DFT results

| Compound | Space group | Case | measured | Theory | Remark | net magnetization [Bohr magnetons per atom] |
|---|---|---|---|---|---|---|
| SnAlFe14 | Cmmm | - | - | HSE12 | - | 2.43 |
| VSe2 | P-3m1 | spins ferromagnetic | - | HSE06+D3(BJ) | doubtful | 0.41 |
| PdCr2Se6 | P-31m | at 2 GPa | - | PBEsol | - | 0.51 |
| Co3Pu | R-3m | - | - | LDA | doubtful | 0.45 |
| Sn6Ru5Mn | C2/m | - | - | r²SCAN+rVV10 | - | 0.51 |
| ordered Hf0.5Ti0.5Fe2 | P-3m1 | - | - | SCAN+rVV10 | doubtful | 1.20 |
| OsInO4 | P21/c | - | - | PBEsol | - | 0.07 |
| TiLaO3 | P3m1 | on the lattice of LaScO3 | unstrained TiLaO3 (phase not stated): saturation moment per atom 0.0014 μB (polycrystal, 4.2 K, weak ferromagnet, approximate value) | PBEsol | - | 0.20 |
| PbCoMn2 | F-43m | - | - | r²SCAN-L | - | 2.20 |
| Sc2MnCuPb4 | Amm2 | - | - | GAM | - | 0.43 |
| InPt6Co | P4/mmm | - | - | LDA | not the ground state | 0.36 |
| Mn2S3 | R-3c | - | - | r²SCAN | - | 0.00 |